{"compound": "tetragonal ScAuIn2", "space_group": "I4/mmm", "method": "r2SCAN", "Vzz(Au) [×10²¹ V/m²]": -3.78, "quadrupole asymmetry parameter for gold": 0.00}
{"compound": "V3IrPt2", "space_group": "P4/mmm", "method": "r2SCAN", "Vzz(Ir) [×10²¹ V/m²]": 7.16, "quadrupole asymmetry parameter for iridium": 0.00, "abs(CQ) for Ir [MHz]": 141, "highest Ir NQR frequency [MHz]": 70.6}
{"compound": "RbHg2S2Br", "space_group": "P21/m", "method": "r2SCAN+rVV10", "Vzz(Hg) [×10²¹ V/m²]": -70.1, "quadrupole asymmetry parameter for mercury": 0.16}
{"compound": "orthorhombic Zr3PdPt2Zn2Al", "space_group": "Amm2", "method": "r2SCAN", "Vzz(Al) [×10²¹ V/m²]": -0.53}
{"compound": "tetragonal Na5HgF8", "space_group": "I-4", "method": "r2SCAN", "Vzz(Hg) [×10²¹ V/m²]": -9.76, "quadrupole asymmetry parameter for mercury": 0.01, "abs(CQ) for Hg [MHz]": 91.3, "highest Hg NQR frequency [MHz]": 45.7}
{"compound": "rhombohedral IrTe6Br3", "space_group": "R-3c", "method": "r2SCAN+rVV10", "Vzz(Ir) [×10²¹ V/m²]": -2.72, "quadrupole asymmetry parameter for iridium": 0.00, "abs(CQ) for Ir [MHz]": 53.7, "highest Ir NQR frequency [MHz]": 26.8}